At the r²SCAN level, Co5Zn2GaB2 (space group P4/mbm) shows a states at the Fermi level per eV per atom of its element (Co 3d) of 0.60, a states at the Fermi level per eV per atom of its element (Zn 3d) of 0.014, a states at the Fermi level per eV per atom of its element (Ga 4s) of 0.010, a states at the Fermi level per eV per atom of its element (Ga 4p) of 0.16 and a states at the Fermi level per eV per atom of its element (B 2p) of 0.14.